Calculated properties

DFT (r2SCAN) predicts that interstitial C at the coincidence interface of tetragonal MoSi2(110) with N-terminated WC-type TaN(0001) (most stable site, one solute atom per 0.71 nm², matched at 4:9 surface cells, rotated by 0.1°, TaN strained by 2.8% and 2.5%) (remark: an idealized interface, with no sites tried inside the TaN) has a shortest C–N interatomic distance involving the solute of 1.35 Å, a net Bader charge of the C solute of -0.15 e and a Voronoi volume VV of solute C of 11.5 Å³.